Simulation summary

Formula & Space group & Theory & Optical dielectric constant (real part, 633 nm) & Imaginary dielectric function ε_2(633 nm) \\
\hline
orthorhombic AgIn5Sc2 & #55 & r2SCAN & -14 & 31 \\
Nb2PdIn & Pmma & r2SCAN & -1.3 & 22 \\
orthorhombic BaGa4Pt2 & #71 & r2SCAN & -7.9 & 15 \\
Ba2YPdO6 & Fm-3m & r2SCAN & 4.7 & 0.50 \\
Sc6Ge2Te3Se & C2/m & r2SCAN & 5.4 & 13 \\
monoclinic In2Mg5Sn2 & #12 & r2SCAN & -17 & 30 \\
monoclinic GaLa2Mg3Ni2 & #8 & r2SCAN & -1.0 & 27 \\
CaCoBN & P4/nmm & r2SCAN & 5.1 & 9.1 \\
Ca4PdPt2Ag & R-3m & r2SCAN & -12 & 11 \\
monoclinic Bi2Cu & #12 & r2SCAN+rVV10 & -13 & 32 \\
YHf4Ru5 & P4/mmm & r2SCAN & 3.0 & 24 \\
tetragonal Bi2CSc2Zr2 & #139 & r2SCAN & 6.2 & 11 \\
tetragonal HfMg4Sc5 & #123 & r2SCAN & -5.3 & 15 \\
PrYbSe3 & Cmcm & r2SCAN+rVV10 & 7.5 & 1.6 \\
Y3CSb & P4/mbm & r2SCAN & 1.0 & 9.0 \\
monoclinic CuTe2Y3 & #12 & r2SCAN+rVV10 & 2.5 & 5.6 \\
monoclinic FePS & #10 & r2SCAN & 19 & 13 \\
hexagonal Fe3Mo4 & #191 & r2SCAN & -7.8 & 32 \\
Ag5AsSe6 & C2/m & r2SCAN & 0.59 & 4.5 \\
tetragonal FeHfPt2 & #123 & r2SCAN & 10 & 31 \\
triclinic Au3Sb2Te2 & #2 & r2SCAN+rVV10 & -1.1 & 18 \\
monoclinic AsBiCa2Ga & #11 & r2SCAN+rVV10 & 7.9 & 12 \\
orthorhombic Al3Ga4Mg & #51 & r2SCAN & -58 & 22 \\
monoclinic Ca2Ni2Sn & #15 & r2SCAN & -3.7 & 15 \\
Cr2CAs & P63/mmc & r2SCAN & 4.1 & 28 \\
orthorhombic Ag5Sc6Zn & #71 & r2SCAN & -1.7 & 7.4 \\
hexagonal Au4Mg5 & #193 & r2SCAN & -24 & 13 \\
orthorhombic MgScSnZn & #47 & r2SCAN & 4.2 & 27 \\
monoclinic AuCuSe2Te2 & #13 & r2SCAN & 3.6 & 18 \\
EuAg2 & Imma & r2SCAN & -9.8 & 15 \\
orthorhombic Nb12Sb3Sn & #47 & r2SCAN & 3.8 & 27 \\
monoclinic Ag3Sr2Zn2 & #12 & r2SCAN & -9.0 & 9.9 \\